Calculated properties

Within r²SCAN+U, KAgNiF6 in F-43m, #216 is found to have a shear modulus μ of 40 GPa and a Young's modulus (Y) of 103 GPa.

Within r²SCAN, Co2Rh in Fd-3m, #227 is found to have a shear modulus μ of 100 GPa and a Young's modulus (Y) of 262 GPa.